Ca5Ni4V6O24 [I4122] by HSE (remark: the magnetic order is undecided) -> net spin moment 0.0 μB/atom
ScKO2 [I-42d] by r²SCAN -> net spin moment 0.0 μB/atom
Ba11Bi4Te5 [Cc] by r2SCAN+rVV10 -> net spin moment 0.0 μB/atom
Zr9Sc4S24 [P-31m] by r2SCAN+rVV10 -> net spin moment 0.0 μB/atom